With DFT-r2SCAN, we obtain for the (0 1 0) surface of orthorhombic AlPt3Fe2 (Cmmm) (11.7 Å thick film) an E_vac − E_F of 4.93 eV. Calculations on monoclinic Al3AsP2 (Cc) with DFT-r2SCAN (remark: doubtful: it includes the strain energy of another functional's geometry) yield a formation energy referenced to the F-43m phases of AlAs and AlP of 3.503 meV per atom.